{"formula": "ZrSiO4", "sg": "I41/amd, No. 141", "case": "Fe_Si", "xc": "HSE06", "nearest-neighbor Fe-O distance (charge state -1) [Å]": 1.81, "off-centre displacement of the Fe atom at charge -1 [Å]": 0.00, "nearest-neighbor Fe-O distance (charge state -2) [Å]": 1.88, "off-centre displacement of the Fe atom at charge -2 [Å]": 0.00}
{"formula": "ferroelectric orthorhombic HfO2", "case": "Ti_Hf, charge -1, spin 1/2, about C1 symmetry, nucleus: Hf with 7 O at 2.05 to 2.27 Å, 3.54 Å from the atom with the most spin", "xc": "PBEsol on HSE06 geometries", "remark": "the electron may be partly the host's own", "net spin within the atom's Voronoi cell [electrons]": 0.001}
{"formula": "reaction Al(C2H5)2(EtCp)* → Al(C2H5)(EtCp)* + C2H5* on Al-terminated Ni2Al3(10-11)", "xc": "harmonic transition-state theory on optB88-vdW//rev-vdW-DF2", "remark": "the same calculation in rev-vdW-DF2 missed its lab check on barriers", "log₁₀ of the surface reaction probability per collision from the gas phase at 300 °C": 0.0}
{"formula": "NbSi2", "sg": "P6222", "case": "C40 structure, in tension along [0001], other stresses relaxed", "xc": "GGA-PBEsol", "true stress at 1% elongation [GPa]": 4.05, "true stress at 2.5% elongation [GPa]": 9.62, "true stress at 5% elongation [GPa]": 17.4, "true stress at 7.5% elongation [GPa]": 23.3, "true stress at 10% elongation [GPa]": 28.2, "true stress at 12.5% elongation [GPa]": 32.2}
{"formula": "amorphous Ga2O3", "case": "Ga atom (bonded to 4 O; 3.90 Å from the defect) at an O vacancy (charge +2; the missing O was bonded to 3 Ga; nearest metals Ga at 1.6 Å, Ga at 2.0 Å, Ga at 2.1 Å, Ga at 3.6 Å and Ga at 3.6 Å)", "xc": "HSE06 on r²SCAN geometries", "remark": "such values missed their lab check; a learned potential made the glass; includes a lasting rearrangement of the glass; the sign means little, as η is near 1", "quadrupole interaction constant C_Q of the ⁷¹Ga nucleus [MHz]": 10.0}
{"formula": "TaN", "sg": "P-62m, No. 189", "case": "B interstitial migration, at rest B takes a site of N and pushes that atom out, at the highest saddle for diffusion along [001], B next to 1 N, host N displaced off the lattice sites", "xc": "r²SCAN", "Bader charge on B [e]": 0.32, "V_Bader(B) [Å3]": 8.0}
{"formula": "gaseous GaCp3", "case": "name: tris(cyclopentadienyl)gallium", "xc": "ωB97X-D3(BJ)", "vibrational zero-point energy [eV]": 6.849}
{"formula": "gas-phase dissociative electron attachment e⁻ + WO2(OtBu)2 → WO(OtBu)2 + O⁻", "xc": "PBE0-D3(BJ)//ωB97X-D3(BJ)", "remark": "not checked against measurements", "thermodynamic energy threshold E_thr at 0 K [eV]": 5.58}
{"formula": "gas-phase ion-pair formation e⁻ + NbF5(SMe2) → NbF5⁻ + Me2S⁺ + e⁻", "xc": "B2GP-PLYP-D3(BJ)//ωB97X-D3(BJ)", "remark": "not checked against measurements", "thermodynamic energy threshold E_thr at 0 K [eV]": 7.64}
{"formula": "fcc Cu Σ5(210)[001] STGB (Mg on a host site at the boundary)", "case": "one Mg atom per 0.14 nm² of boundary, pulled along its normal at 0 K with the lateral lattice held, 30-site bicrystal 3.6 Å across at its narrowest with boundaries 12 Å apart, strain counted from the clean bicrystal's length, tension positive", "xc": "RPBE", "normal stress under 0% tensile strain [GPa]": -4.9, "normal stress under 3% tensile strain [GPa]": -0.4, "normal stress under 6% tensile strain [GPa]": 3.3, "normal stress under 9% tensile strain [GPa]": 6.5, "normal stress under 12% tensile strain [GPa]": 9.0, "normal stress under 15% tensile strain [GPa]": 10.4}
{"formula": "the reaction CH3CNCH3* → CH3NCCH2* + H* on Al/Cu-terminated η2-CuAl(001) (axes b < c < a)", "xc": "optB88-vdW//rev-vdW-DF2", "remark": "not checked against measurements", "ΔE of reaction with adsorbates at infinite separation [eV]": 0.04}
{"formula": "the reaction CF4* → CF3* + F* on Pt(111)", "xc": "harmonic transition-state theory on rev-vdW-DF2", "remark": "this method missed its lab check on barriers; the program warned about an electronic state", "decadic logarithm of the forward rate coefficient in s⁻¹ at 200 °C": -14.0, "decadic logarithm of the forward rate coefficient in s⁻¹ at 300 °C": -9.3, "decadic logarithm of the forward rate coefficient in s⁻¹ at 400 °C": -6.1, "base-10 logarithm of the per-site reverse rate constant in s⁻¹ at 300 °C and unit coverages": -5.4, "log₁₀ of the surface reaction probability per collision from the gas phase at 300 °C": -22.7}